r2SCAN+rVV10 gives the reaction MeSH → SMe* + H* (by S-H scission, opening one of the surface's Si-O bonds; MeSH = methanethiol) on methyl-terminated amorphous SiO₂ with residual OH (2.8 Si-CH₃ and 1.4 OH per nm²), a model of SiOCH (cell footprint 1.45 nm²) (remark: one patch of a glass that a learned potential made; the slab may have a lower form) a dTS(H–O) of the bond formed in the reaction of 1.28 Å, a dTS(S–Si) of the bond formed in the reaction of 2.32 Å, a dTS(S–H) of the bond cleaved in the reaction of 1.58 Å, a dTS(O–Si) of the bond cleaved in the reaction of 1.83 Å and a TS imaginary frequency (lower bound) of 1119 cm-1.